DFT results

KTlF4 (P4/mmm, tetragonal) | DFT (r2SCAN) | magnetic moment 0.00 μB/atom
Tl3AsO4 (P6_3, hexagonal) | hybrid DFT (HSE06) | calculated smallest direct gap 3.58 eV
CeOF2 (Pnma) | DFT (r2SCAN) | calculated smallest direct gap 2.30 eV
AuCu3-type LaSn3 | the RPA on formation and cohesion (on PBEsol's orbitals) (remark: from white Sn) | RPA energy of formation ΔEf -0.61 eV per atom; vs observed: formation enthalpy -253 kJ/mol (AuCu3 type, 298 K, calorimetry)
CsKPtP2 (Pmma, orthorhombic) | hybrid DFT (HSE06) | calculated energy gap 1.40 eV
LaPd2Ga3 (P6/mmm, hexagonal) | DFT (r2SCAN) | ratio of the DOS at EF to the average DOS on the emptier side 1.20 | electronic density of states (DOS) averaged over the emptier side 0.31 per eV per atom
Ba2Ag9Al8 (R-3m, rhombohedral) | DFT (PBEsol) | atomic volume 19.1 Å^3/atom
NiBr2 (I4_1/amd, tetragonal) | DFT (PBEsol) | frontier d-electron bandwidth W 2.28 eV | dominant hopping parameter t for the frontier d bands 0.396 eV | dimension of the network formed by the dominant hoppings tij 2 | variation in orbital energy among the frontier d orbitals 0.94 eV
LiYGe (P-62m), no spin | DFT (r2SCAN) | modulus of rigidity (G) 52 GPa | Young's modulus (Y) 122 GPa
Rb2PdAs2 (Cmcm) | HSEsol | calculated energy gap 1.56 eV
CsNO2 (Cm, monoclinic) | r2SCAN+rVV10 | atomic volume 22.4 Å^3/atom
Cs2AgInAs2 (Pmma) | r2SCAN+rVV10 | atomic volume 33.9 Å^3/atom
V2H (P4_2/m, tetragonal) | DFT (r2SCAN) | atomic volume 9.9 Å^3/atom
Cs2ZrI4Cl2 (I4/mmm, tetragonal) | r2SCAN+rVV10 | density 4.34 g/cm3 | cohesive energy 3.54 eV per atom
Cu2CrVO4 (P2/m, monoclinic) | r2SCAN+U (remark: the magnetic order is undecided) | largest atomic magnetic moment 2.43 μB | net magnetization 0.00 T | energy gain of the FM state over the most stable alternative spin configuration -10.2 meV per magnetic atom
BaPdTe (P6_3/mmc, hexagonal) | DFT (PBE) | atomic volume 29.8 Å^3/atom